{"formula": "Sr24Ca7PdO32", "sg": "R3m", "xc": "PBE0", "remark": "the magnetic order is undecided", "site magnetic moment (max.) [μ_B]": 1.17, "saturation magnetization [T]": 0.02}